Computed values

crystal	space group	system	functional	RPBE-calculated adsorption energy E_ads for OH [eV]	RPBE-calculated adsorption energy E_ads for OOH [eV]	OH adsorption energy minus OOH adsorption energy using the RPBE functional [eV]
palladium ditelluride (PdTe₂)	No. 164	(0001) slab	RPBE	1.03	4.33	-3.3